DFT results

1. C8H7NdO9 in P-1: r²SCAN+rVV10 hole effective mass at 6° from the normal to the bc plane 1.4 m_e, hole effective mass mh* at 6° from [010] 6.2 m_e, hole effective mass at 3 degrees from the direction perpendicular to the ab plane 50 m_e
2. orthorhombic CsNa2LiH4 (cesium sodium lithium hydride) in Cmcm: r2SCAN hole effective mass along a 1.5 m_e, mh* (∥ c) 1.9 m_e, hole mass along the b-axis 2.1 m_e
3. triclinic C3H7O2N in P-1: r²SCAN+rVV10 hole effective mass mh* at 6° to the [111] axis 9.2 m_e, hole effective mass mh* at 16° to the [11−1] axis 12 m_e, hole effective mass mh* at 26° to the [1−10] axis 26 m_e
4. orthorhombic BaCaAuN (barium calcium gold nitride) in Cmcm: r2SCAN hole effective mass along a 0.20 m_e, mh* (∥ c) 1.1 m_e, hole mass along the b-axis 1.5 m_e
5. orthorhombic Ni3CoF8 (nickel cobalt fluoride) in C222: r²SCAN+U mh* (∥ c) 31 m_e
6. monoclinic Sr7Ir4O15 (strontium iridium oxide) in P2_1: r2SCAN hole mass along the b-axis 6.1 m_e, hole effective mass at 2° from the normal to the bc plane 6.3 m_e, hole eff. mass (2° from c) 36 m_e
7. tetragonal H6K2N3Na in P4_2/m: r2SCAN valence-band hole effective mass within the ab plane 35 m_e, mh* (∥ c) 7.1 m_e
8. orthorhombic RbLiSm2S4 (rubidium lithium samarium sulfide) in Cmcm: r²SCAN+rVV10 mh* (∥ c) 0.73 m_e, hole effective mass along a 2.4 m_e, hole mass along the b-axis 4.8 m_e
9. LaWO4F in C2/m: r2SCAN hole effective mass mh* at 15° to the [101] axis 13 m_e, hole effective mass mh* at 4° to the [10−1] axis 18 m_e
10. rhombohedral KNaGa2Cl8 (potassium sodium gallium chloride) in R-3: r²SCAN+rVV10 valence-band hole effective mass within the ab plane 14 m_e, mh* (∥ c) 12 m_e
11. orthorhombic As3CsSi3 in Pbam: r²SCAN+rVV10 mh* (∥ c) 2.2 m_e, hole mass along the b-axis 3.1 m_e, hole effective mass along a 3.7 m_e
12. orthorhombic Sr2YGaS5 (strontium yttrium gallium sulfide) in Cmc2_1: r2SCAN hole mass along the b-axis 0.54 m_e, hole effective mass along a 2.5 m_e, mh* (∥ c) 3.1 m_e
13. monoclinic MgMn2Br6 (magnesium manganese bromide) in C2/m: r²SCAN+U+rVV10 hole mass along the b-axis 0.63 m_e, hole effective mass along a 21 m_e
14. monoclinic Sr2Ni3F10 (strontium nickel fluoride) in C2/m: r²SCAN+U hole mass along the b-axis 10 m_e, hole effective mass along a 26 m_e
15. RbBeInF4 in P21/m: r2SCAN hole mass along the b-axis 0.72 m_e, hole effective mass along a 1.1 m_e
16. SrAlH5 in Pbcm: r2SCAN mh* (∥ c) 0.47 m_e, hole mass along the b-axis 0.57 m_e, hole effective mass along a 1.3 m_e
17. monoclinic MoO7P2 in P2_1/c: r²SCAN+U hole mass along the b-axis 6.6 m_e, mh at 5° to [100] 11 m_e, hole effective mass at 5 degrees from the direction perpendicular to the ab plane 17 m_e
18. anorthite (Al2CaO8Si2) in P-1: r2SCAN mh at 11° to [100] 4.9 m_e, hole effective mass at 30 degrees from the direction perpendicular to the ab plane 29 m_e, hole effective mass mh* at 28° from [010] 46 m_e
19. orthorhombic ordered ZrSe1.5S0.5 in Pmn2_1: r²SCAN+rVV10 hole effective mass along a 0.35 m_e, hole mass along the b-axis 0.59 m_e, mh* (∥ c) 0.64 m_e
20. monoclinic NaLiFeCl5 (sodium lithium iron chloride) in C2/c: r²SCAN+U+rVV10 hole effective mass mh* at 4° to the [101] axis 1.7 m_e, hole effective mass mh* at 4° to the [10−1] axis 15 m_e, hole mass along the b-axis 33 m_e
21. RbMgCrF6 in Imma: r²SCAN+U hole mass along the b-axis 4.2 m_e
22. orthorhombic NaVOF4·H2O in Pna2_1: r2SCAN hole mass along the b-axis 8.2 m_e, mh* (∥ c) 19 m_e
23. (NH4)2Mg3(SO4)3(OH)2·2H2O in Cmc21: r²SCAN+rVV10 mh* (∥ c) 7.7 m_e, hole effective mass along a 7.8 m_e, hole mass along the b-axis 28 m_e
24. rhombohedral Mg2CrV3S8 (magnesium chromium vanadium sulfide) in R-3m: r2SCAN valence-band hole effective mass within the ab plane 3.8 m_e, mh* (∥ c) 2.2 m_e
25. monoclinic BaFTe in C2/m: r²SCAN+rVV10 hole mass along the b-axis 0.78 m_e, mh at 2° to [100] 1.8 m_e, hole effective mass at 2 degrees from the direction perpendicular to the ab plane 19 m_e
26. hexagonal AgClFK in P6_3mc: r²SCAN+rVV10 valence-band hole effective mass within the ab plane 1.1 m_e, mh* (∥ c) 31 m_e
27. hexagonal C4H12BrP in P6_3mc: r²SCAN+rVV10 valence-band hole effective mass within the ab plane 44 m_e, mh* (∥ c) 10 m_e
28. monoclinic Cl4O2Tl2U in C2/m: r²SCAN+rVV10 mh at 7° to [100] 1.0 m_e, hole effective mass at 7 degrees from the direction perpendicular to the ab plane 2.4 m_e, hole mass along the b-axis 3.3 m_e
29. Cs3Cu5O4 in P21/c: r2SCAN hole effective mass along a 4.3 m_e, hole mass along the b-axis 4.8 m_e
30. monoclinic Cd2O6Rb2Te in C2/m: r2SCAN hole mass along the b-axis 3.8 m_e, mh at 4° to [100] 7.4 m_e, hole effective mass at 4 degrees from the direction perpendicular to the ab plane 36 m_e
31. triclinic C12H26N6O8 in P-1: r²SCAN+rVV10 hole effective mass mh* at 25° to the [1−11] axis 9.3 m_e, hole effective mass mh* at 19° to the [11−1] axis 17 m_e
32. monoclinic CaZnIrO5 (calcium zinc iridium oxide) in C2/c: r2SCAN hole eff. mass (8° from c) 1.9 m_e, hole effective mass at 8° from the normal to the bc plane 2.1 m_e, hole mass along the b-axis 26 m_e